Calculated properties

## MgLaPd<sub>2</sub>Ga in I-4m2
PBEsol results
elastic constant C33: 122.3 GPa
elastic constant C44: 22.00 GPa
Drude plasma energy (mean over directions): 4.676 eV
Drude plasma energy (in the basal plane): 4.984 eV
Drude plasma energy (along c): 3.991 eV
resistivity times mean free path, ρλ (mean over directions): 12.85 10⁻¹⁶ Ω m²

## Sn<sub>3</sub>S<sub>5</sub>Te in P3m1
vdW-DF3-opt1 results
density of states within about 0.2 eV of the Fermi level: 0.230 states/eV per atom

## MgB<sub>2</sub>C<sub>2</sub> in Pnnm, shear strain of +3.6% between the [010] and [001] directions
PBEsol results
remark: without LO-TO splitting
top optical phonon: 1156 cm⁻¹

## ZnIn<sub>4</sub>Sb<sub>4</sub>S in R3m
PET-OMat-S (machine-learned potential) results
volume: 33.7 Å³ per atom